Computed values

Formula & System & Method & Remark & Result \\
\hline
an O vacancy near the interface of HfO2 on GaN(0001) & 2.1 Å into the amorphous HfO2 from interface 2, the N face, (000-1), of GaN against HfO2, at a site bonded to 3 Hf & HSE06 & one site in one model; this method missed its lab check & isotropic hyperfine coupling constant A$_{iso}$ of the 177Hf nucleus with the most spin density, charge state +1 202.8 MHz \\
O vacancy plus H close to the interface between monoclinic-phase HfO$_{2}$(001) and amorphous SiO$_{2}$ & 2.5 Å into the monoclinic HfO2 from interface 1 & HSE06 & one site in one model; this method missed its lab check & isotropic hyperfine coupling constant A$_{iso}$ of the 177Hf nucleus with the most spin density, charge state 0 -11.9 MHz \\
an O vacancy with added H near the interface of amorphous HfO2 on amorphous Al2O3 & 0.9 Å into the amorphous HfO2 from interface 1 & HSE06 & one site in one model; this method missed its lab check & isotropic hyperfine coupling constant A$_{iso}$ of the 177Hf nucleus with the most spin density, charge state 0 37.1 MHz \\